Ir2NbO8Ti (#65); r2SCAN; unit cell dimension a: 6.505 Å; lattice parameter b: 6.522 Å; c lattice constant: 6.232 Å; crystal density: 8.204 g cm⁻³; mean nearest-neighbor separation: 1.989 Å; shortest Ti–X distance (X in the first shell): 1.966 Å
ordered CoGe0.25Si0.75 (#146), (0001) plane strained biaxially by -0.5%; r2SCAN; atomic volume: 10.8 Å³ per atom
AsB3 (#8); PET-OMat-S (machine-learned potential) (remark: doubtful: it includes the strain energy of another functional's geometry); ΔEf: 0.66 eV atom⁻¹
Pb2HfTiO6 (Pmm2), +1% uniaxial strain along [010]; SevenNet-l3i5 (machine-learned potential); atomic volume: 14.0 Å³ per atom
CPV2 (#123); PET-MAD-S 1.6 (machine-learned potential); modulus of rigidity (Hill average): 102.0 GPa; E_VRH: 265.2 GPa; elastic constant C11: 345.2 GPa; elastic constant C12: 219.7 GPa; elastic constant C13: 94.14 GPa; elastic constant C33: 477.5 GPa
IrNiSi2 (Pmc21); r2SCAN (remark: doubtful: it includes the strain energy of another functional's geometry); ΔEf: -0.61 eV atom⁻¹
ZnSn3O4 (P4mm), at 3 GPa; HSE06@PBE; computed lowest direct bandgap: 1.729 eV
Al2C3Zr5 (#166); PBE; ΔEf: -0.77 eV atom⁻¹
LiZr2S4 (C2/m), -1.2% biaxial strain in the (100) plane; vdW-DF-cx; electronic density of states near the Fermi level (within about 0.2 eV): 0.325 states/eV per atom
GeSb2SeTe3, sheet, +1% biaxial strain in its plane; optB88-vdW; lowest Γ-point phonon frequency excluding acoustic modes (imaginary reported as negative): 25.93 cm^-1
Nd2S2Te (#164); HSEsol; net magnetization: 1.20 Bohr magnetons per atom
ordered PtSi0.5Ge0.5 (#26), (001) plane strained biaxially by +0.5%; PBE; unit cell dimension a: 3.708 Å; lattice parameter b: 6.133 Å; c lattice constant: 5.712 Å; crystal density: 12.55 g cm⁻³; mean nearest-neighbor separation: 2.450 Å; shortest Pt–X distance (X in the first shell): 2.402 Å